Computed values

compound & space group & system & method & surface energy [J/m2] \\
\hline
Cr₅Si & Cmmm, no. 65 & (131)-oriented surface, without spin polarization & r2SCAN & 3.19 \\
MgCoSi2 & Cmcm & (010) surface, no spin & r2SCAN & 1.32 \\